Calculated properties

Ca3MgSb2N6 (C2/m) was studied in r²SCAN+rVV10, where its shear modulus equals 110 GPa and its Young's modulus equals 266 GPa. Within r²SCAN+rVV10, Sn(SeO3)2 (P-3) is found to have a density of 4.77 g/cm³, an energy above competing phases of 46 meV/atom and a cohesive energy of 4.02 eV/atom. Experimentally, Sn(SeO3)2 (α, cubic, Pa-3) has a density of 4.534 g/cm³ (single crystal, calculated from X-ray cell). Ca2MgCrN4 (I-4) was studied in r²SCAN+rVV10, where its volume equals 13.3 Å³/atom. A (010)-oriented surface of Cs2RuRh3Sb4 (C222) was studied in GGA-PBEsol, where its work function equals 1.06 eV. Within GGA-PBEsol, BaSc8As4Se6 (P2/m) is found to have a volume of 22.7 Å³/atom. A hydrogen interstitial (H(i)) in purple gold (AuAl2) was studied in GGA-PBEsol, where its binding energy of one added H atom equals -0.83 eV, its volume that one added H atom takes up equals 3.4 Å³ and its change of the cell's net moment with one H atom added equals 0.00 μB. Within r²SCAN, AlTi7N8 (Fm-3m) is found to have an energy of formation of -1.83 eV/atom. Within HSE, Sr2Cu2ZrSe5 (C2/m) is found to have an energy of formation of -1.46 eV/atom. Within HSE, RbBaSrYTi4O12 (P2/c) is found to have an energy of formation of -3.19 eV/atom. Within r²SCAN+rVV10, a (213)-oriented surface of chalcopyrite ZnSnAs2 (remark: may be polar) is found to have a surface energy of 0.94 J/m2. Within r²SCAN, the (021) surface of Sc3BO6 (Pnma) (remark: about 2.0 eV less on a face of like energy) is found to have a semilocal ionisation energy of 7.68 eV and a semilocal electron affinity of 2.86 eV. Within r²SCAN+rVV10, a (100)-oriented surface of Cu3PaTe4 (P-43m) is found to have an ionization energy of 4.75 eV. ScInTe3 (Pnma) was studied in r²SCAN, where its energy above competing phases equals -1 meV/atom. Within HSE, Sr4Ca2Mn2TiGe3O18 (P-3) is found to have a calculated least direct gap of 3.07 eV. Within r²SCAN, Rb3W2O8 (C2/m) is found to have a density of 5.04 g/cm³, an energy above competing phases of 99 meV/atom and a cohesive energy of 5.33 eV/atom. Within r²SCAN, BaTi8Sn7O24 (R3) is found to have a bulk modulus of 36 GPa. Sm2Zr2O5SeS (I4mm) was studied in r²SCAN, where its shear modulus equals 53 GPa and its Young's modulus equals 140 GPa. laurionite-type Ba(OH)I was studied in derived from HSE06, and from the study of self-trapping (r²SCAN+rVV10, with the carrier's self-interaction removed), with any spin-orbit correction, where its calculated band gap, with any spin-orbit shift, less the depth of the self-trapped hole's level equals 3.26 eV. Within r²SCAN, LiCaB9 (C2/m) is found to have a volume of 9.8 Å³/atom. Within r²SCAN+rVV10, K16Cd8OTe15 (P-1) is found to have a volume of 36.3 Å³/atom. A hydrogen interstitial (H(i)) in ZnBe4PoTe4 (R3m) was studied in the study of a defect (r²SCAN, against HSE06's band edges), where its defect's formation energy in mid-gap, under the growth that favours it equals 1.44 eV. Within r²SCAN, Zr8Si2C7 (R-3m) is found to have a net moment of 0.00 μB/atom. A (001)-oriented surface of PbSi2O5 (P2_1/c) was studied in r²SCAN, where its surface energy equals 0.39 J/m2. Within r²SCAN+rVV10, the (010) surface of Cs3Li2MgPSeS (Pmn21) is found to have a semilocal electron affinity of -0.34 eV and a semilocal ionisation energy of 1.56 eV. Ca7Cu8ZnO16 (P-4m2) was studied in HSE, where its calculated band gap equals 2.64 eV. HoZnPO (R-3m) was studied in an optimally tuned hybrid (remark: 4f levels left out), where its calculated band gap equals 2.05 eV. Within r²SCAN, LaIrSi-type BaPtAs is found to have a net moment of 0.00 μB/atom. A hydrogen interstitial (H(i)) in Be2SiC2 (P4_2/nmc) was studied in r²SCAN+rVV10, against HSE06's band edges, where its formation energy of interstitial H⁺ at the valence-band top equals 0.74 eV. Within r²SCAN+rVV10, CsZr5N6 (P-3m1) is found to have an energy of formation of -1.75 eV/atom. BaLa5Te6 (P4/nmm) was studied in r²SCAN+rVV10, where its shear modulus equals 23 GPa and its Young's modulus equals 61 GPa. Within r²SCAN, CaCu3Ti2Ta2O12 (Pn-3) is found to have a density of 6.88 g/cm³, an energy above competing phases of 70 meV/atom, a cohesive energy of 6.22 eV/atom and a states at Fermi level of 0.37 per eV per atom. MgZnTe2 (P3m1) was studied in optB86b-vdW, where its net moment equals 0.00 μB/atom.